Computed values

rVV10 gives W2S3Se (space group P-3m1) (P-3m1 ordered phase, 5% dissimilar pairs) (remark: doubtful: it includes the strain energy of another functional's geometry) a relative energy taking the P-3m1 atomic ordering with 20% unlike-species pairs as zero of 0.118 meV atom⁻¹.